First-principles data

Task: estimate the rVV10 result for a nanosheet of LaTlI in P$\bar{3}$m1 (1 ML).
Answer: ionization potential 4.21 eV

Task: estimate the mTASK result for a nanosheet of SnPtS$_2$Se$_2$ in C2/m (N = 2 layers).
Answer: ionization potential 5.88 eV

Task: estimate the hybrid DFT (HSE06) result for Ba$_4$As$_2$O(100) in I4mm (10.1 Å slab).
Answer: ionization potential 2.25 eV

Q: What does HISS+SOC give for YMoN$_3$(001) in C2/c (5.8 Å slab)?
A: The ionization potential is 6.27 eV.

Q: What does DFT (PBEsol) give for a (100) film of K2NaScF6 (about 12 Å thick, with Br for the outermost F)?
A: The ionization potential is 7.24 eV.

Q: What does rVV10 give for a nanosheet of In$_2$Sb$_4$Se$_4$Te$_5$ in Cm (1 ML) (remark: doubtful)?
A: The ionization potential is 5.33 eV.

Task: estimate the rev-vdW-DF2 result for the (11-20) surface of WMo2AlN4 in P3m1 (5.9 Å film).
Answer: ionization potential 4.23 eV

Q: What does DFT-LDA give for YAgSSe(0001) in R$\bar{3}$m (10.9 Å slab)?
A: The ionization potential is 6.46 eV.